Computed values

- As2 In1 Rb3 (space group R-3m), element: In: r2SCAN+rVV10 field gradient Vzz at In -35.59 10²¹ V/m², asymmetry η of the gradient at In 0.00, quadrupole coupling of ¹¹⁵In 664.44 MHz, frequency of ¹¹⁵In's highest NQR line 110.74 MHz
- Br1 F1 Sn1 (space group Pnma): r2SCAN+rVV10 energy of formation -1.64 eV per atom
- K2 Nb2 O12 Si3 (space group P2_13): r2SCAN meta-GGA energy of formation -2.90 eV per atom
- Ge7Sb2Se10 (space group Cm): HSE06 hybrid DFT calculated least direct gap 0.49 eV
- C1 F1 O3 Tl3 (space group R3m): r2SCAN, static, by perturbation theory powder-averaged static d 16.67 pm/V, largest static d for like polarisations 24.57 pm/V
- Ba1 Cl8 Pb3 (space group Pm-3m): HSE06 hybrid DFT calculated least direct gap 4.81 eV
- F3 Li4 O2 (space group R-3m): GGA-PBEsol volume 8.3 Å³ per atom
- Al1 Be1 Co1 Pd1 (space group P4mm): r2SCAN meta-GGA volume 11.4 Å³ per atom
- Cl1 Hg2 I1 (space group I4mm): HSE06+D3 calculated least direct gap 3.37 eV, density 7.56 g/cm³, energy above competing phases 13 meV/atom
- Br2 F1 Rb1 (space group P4/mmm): G0W0 from r2SCAN (with r2SCAN's spin-orbit coupling added) calculated least direct gap by G0W0 with spin-orbit coupling 4.29 eV, calculated excess of the least direct gap over the band gap by G0W0 with spin-orbit coupling 0.00 eV
- Nb1 O3 Rb1 (space group R3m): r2SCAN meta-GGA (remark: without LO-TO splitting) top optical phonon 609 cm⁻¹
- Cu1 P3 Si2 (space group Cc): a calculation of effective masses (r2SCAN on HSE06's structure, without spin-orbit coupling) distance from the holes' edge to the other spin's 0.00 eV, mean mass of the heavier carrier in r2SCAN 0.60 mₑ
- Bi1 Br3 Sr3 (space group Pm-3m): r2SCAN meta-GGA volume 38.8 Å³ per atom
- chalcopyrite LiGaTe2: r2SCAN, static, by perturbation theory powder-averaged static d 42.80 pm/V, largest static d for like polarisations 58.48 pm/V
- Br1 K1 O3 (space group R3m): r2SCAN meta-GGA density 3.28 g/cm³, energy above competing phases 145 meV/atom, cohesive energy 2.81 eV/atom [experiment: density 3.27 g/cm³ (hexagonal, 298 K)]
- Cu1 Hf1 Zr1 (space group Ima2): r2SCAN meta-GGA energy above competing phases 47 meV/atom, states at Fermi level 1.23 per eV per atom
- Li1 Sc4 Se5 (space group R-3m): r2SCAN+rVV10 least plasma energy over polarisations 1.01 eV, share of sunlight that a flat surface absorbs 53 %, plasmonic quality −ε1/ε2 at 633 nm 0.00, reflectance at 633 nm 12 %, transmittance of daylight through a film 200 nm thick 11 %, contrast of the reflectance between polarisations at 633 nm 1 points
- Cs4TeS5 (space group Pmn21): r2SCAN+rVV10 density 3.95 g/cm³, energy above competing phases -1 meV/atom, cohesive energy 3.13 eV/atom
- NaSrCu2P2 (space group P-3m1): r2SCAN meta-GGA volume 19.6 Å³ per atom
- In1 K1 O2 (space group R-3m): r2SCAN meta-GGA change of the mean refractive index with pressure -1.50 10⁻³ per GPa, largest stress-optic coefficient 4.6 per TPa, largest acousto-optic figure of merit for longitudinal sound 1.63 10⁻¹⁵ s³/kg, largest Brillouin figure n⁷p²/ρv 42.3 10⁻⁹ m² s/kg
- chalcopyrite AgInTe2: r2SCAN+rVV10 hole mass in the heaviest direction 0.52 mₑ, holes' distance to the next band at their edge 0.09 eV, electrons' least distance to the next band, among the states near their edge 1.49 eV, holes' least distance to the next band, among the states near their edge 0.03 eV, distance from the electrons' edge to the other spin's 0.00 eV, distance from the holes' edge to the other spin's 0.00 eV
- Cl1 Se3 Tl1 (space group P2/c): G0W0 from r2SCAN (with r2SCAN's spin-orbit coupling added) calculated least direct gap by G0W0 with spin-orbit coupling 2.76 eV, calculated excess of the least direct gap over the band gap by G0W0 with spin-orbit coupling 0.32 eV
- F4 Hg2 Sn1 (space group I4/m): HSE06 hybrid DFT calculated least direct gap 2.12 eV
- YbAg2Si2 (space group I4/mmm): r2SCAN meta-GGA volume 18.5 Å³ per atom
- Au1 H8 K4 Pd1 (space group C2/m): r2SCAN+rVV10 highest plasma frequency of any direction 2.17 eV, difference between the highest and the lowest plasma frequency 1.09 eV
- RbKNa2O2 (space group Pmma): r2SCAN meta-GGA volume 17.0 Å³ per atom
- F2 O4 S1 Sn2 (space group C2/c): r2SCAN+rVV10 volume 14.9 Å³ per atom
- B1 Pt3 Sm1 (space group P4mm): phonons alone in r2SCAN, at 300 K mean free path of electrons at 300 K in r2SCAN 33.4 nm
- Ge2 Pd2 Sr1 (space group I4/mmm): r2SCAN meta-GGA density 7.44 g/cm³, energy above competing phases -30 meV/atom, cohesive energy 4.28 eV/atom, states at Fermi level 0.53 per eV per atom
- La2C2I (space group P3121): r2SCAN meta-GGA energy of formation -0.86 eV per atom
- Cs2 I5 N1 O1 Os1 (space group I4mm): HSE06 hybrid DFT calculated least direct gap 2.69 eV, calculated band gap with spin-orbit coupling 2.25 eV
- Cr1 P1 Se3 (space group C2/m): r2SCAN meta-GGA density 4.42 g/cm³, energy above competing phases 71 meV/atom, cohesive energy 3.30 eV/atom